Simulation summary

Hg$_{3}$HfS$_{2}$Cl$_{6}$ (space group No. 14) by r2SCAN+rVV10 → effective mass of electrons in the layer plane 0.79 m₀, DOS effective mass m$_{d}$* of the conduction band 0.79 m₀, effective conduction band density of states (300 K) 1.8e+19 cm⁻³, splitting between the lowest and second-lowest conduction bands 0.00 eV, hole effective mass m$_{h}$* 3.3 m₀, in-plane m$_{h}$* 5.9 m₀